r²SCAN gives TaPd$_{6}$Cu$_{5}$ (No. 65) a states at Fermi level with spin-orbit coupling of 0.29 per eV per atom. r²SCAN+rVV10 predicts that Tl$_{2}$AcPuS$_{4}$ (No. 10) has an electrons per atom (filled shells, Tl 6s) of 1.9, a band centre from the valence band top (filled shells, Tl 6s) of -4.78 eV, an electrons per atom (filled shells, Tl 6p) of 0.9, an electrons per atom (filled shells, Ac 6d) of 1.8, an electrons per atom (filled shells, Ac 5f) of 0.4 and a band centre from the valence band top (filled shells, Ac 5f) of -2.86 eV. r²SCAN shifted to the HSE06 gap predicts that Cs2AgClF8 (Immm) has a refractive index at long wavelengths of 1.68, an electronic permittivity of 2.81, a refractive index at 589 nm of 1.71, a birefringence at long wavelengths of 0.350, a birefringence at 589 nm of 0.390 and a Abbe number of 28. r²SCAN predicts that FeAl (No. 166) has a resistivity times mean free path along worst axis of 24.6 ×10⁻¹⁶ Ω m² and a spin polarisation of current of 79 %. r²SCAN+rVV10 gives BaCaNi3 (P3m1) a net magnetic moment of 0.09 μB per atom. r²SCAN predicts that Zr$_{3}$RuB$_{7}$ (No. 63) has an interband ε2 (0.5 eV) of 65, an interband ε2 (0.75 eV) of 45, an interband ε2 (1 eV) of 29, an interband ε2 (1.25 eV) of 23, an interband ε2 (1.5 eV) of 21 and an interband ε2 (2 eV) of 19. r²SCAN gives MgPd$_{4}$PtSb (No. 123) a states at the Fermi level per eV per atom of its element (Pd 4d) of 0.20, a states at the Fermi level per eV per atom of its element (Pt 5d) of 0.21, a states at the Fermi level per eV per atom of its element (Sb 5s) of 0.045 and a states at the Fermi level per eV per atom of its element (Sb 5p) of 0.32. r²SCAN+rVV10 predicts that Tl$_{3}$PbIn$_{3}$I$_{8}$ (No. 166) has a volume of 43.6 Å³ per atom. r²SCAN shifted to the HSE06 gap with spin–orbit coupling gives YMgNpO$_{6}$ (No. 163) a refractive index at 589 nm (across c) of 2.22 and a refractive index at 589 nm (along c) of 2.13. r²SCAN+rVV10 gives BaCaFeSe$_{3}$ (No. 63) a formation energy of -1.67 eV per atom. r²SCAN predicts that ordered inverse spinel Mg$_{2}$TiO$_{4}$ has a mean Bader charge (Mg) of 1.75 e, a mean Bader charge (Ti) of 2.34 e and a mean Bader charge (O) of -1.46 e. r²SCAN+rVV10 predicts that C$_{12}$H$_{8}$F$_{6}$O$_{3}$ (No. 2) has a mean Bader charge (C) of 0.53 e, a mean Bader charge (H) of 0.15 e, a mean Bader charge (O) of -1.16 e and a mean Bader charge (F) of -0.67 e. r²SCAN gives Ho$_{5}$S$_{7}$ (No. 12) a reflectance (450 nm) of 19 %, a reflectance (550 nm) of 15 %, a reflectance (633 nm) of 14 % and a reflectance (650 nm) of 14 %. r²SCAN predicts that KLa$_{9}$Si$_{6}$O$_{26}$ (No. 143) has an electrons per atom (filled shells, K 3p) of 6.0, a band centre from the valence band top (filled shells, K 3p) of -10.64 eV, an electrons per atom (filled shells, La 5d) of 1.1, a band centre from the valence band top (filled shells, La 5d) of -2.49 eV, an electrons per atom (filled shells, La 4f) of 0.2 and a band centre from the valence band top (filled shells, La 4f) of -1.55 eV. r²SCAN gives Sc$_{3}$Zr$_{3}$RuTe$_{2}$ (No. 189) a mean Bader charge (Sc) of 1.33 e, a mean Bader charge (Zr) of 0.77 e, a mean Bader charge (Ru) of -2.71 e and a mean Bader charge (Te) of -1.80 e. r²SCAN predicts that TiCu5Sn2 (P4/mmm) has a nearest neighbours (Cu–Cu) of 2.63 Å, a nearest neighbours (Cu–Sn) of 2.63 Å and a nearest neighbours (Ti–Cu) of 2.74 Å. r²SCAN predicts that Ti$_{4}$GeC$_{2}$ (No. 63) has a volume of 12.9 Å³ per atom. r²SCAN predicts that BaAu$_{6}$Zn (No. 166) has a shear modulus of 17.8 GPa, a Young's modulus of 50.0 GPa, a Poisson ratio of 0.40, a density of 12.8 g/cm³, a hydrostatic bulk modulus of 84.7 GPa and a universal anisotropy index of 2.8. r²SCAN gives Pu$_{2}$(CN$_{2}$)$_{3}$ (No. 12) a hole mass (along c) of 1.1 m_e and a hole mass (along b) of 8.2 m_e. r²SCAN+rVV10 predicts that CsTl$_{3}$Br$_{8}$ (No. 164) has a distance to the next valence band of 0.07 eV. r²SCAN gives MgPtGa$_{2}$ (No. 63) a mean Bader charge (Mg) of 1.62 e, a mean Bader charge (Pt) of -1.97 e and a mean Bader charge (Ga) of 0.18 e. r²SCAN+rVV10 shifted to the HSE06 gap predicts that Na2Pb2O3 (C2/m) has a refractive index at 589 nm (at 22° from a) of 2.28, a refractive index at 589 nm (at 32° from c) of 2.44 and a refractive index at 589 nm (along b) of 2.47. r²SCAN gives KPb$_{2}$OsO$_{6}$ (No. 14) a mean Bader basin volume (K) of 18.5 Å³, a mean Bader basin volume (Pb) of 21.8 Å³, a mean Bader basin volume (Os) of 9.6 Å³ and a mean Bader basin volume (O) of 13.9 Å³. r²SCAN gives Fr$_{3}$LaSb$_{2}$O$_{6}$ (No. 164) an electrons per atom (filled shells, La 5d) of 1.2, a band centre from the valence band top (filled shells, La 5d) of -2.76 eV, an electrons per atom (filled shells, La 4f) of 0.2, a band centre from the valence band top (filled shells, La 4f) of -1.68 eV, an electrons per atom (filled shells, Sb 5s) of 1.3 and a band centre from the valence band top (filled shells, Sb 5s) of -6.28 eV.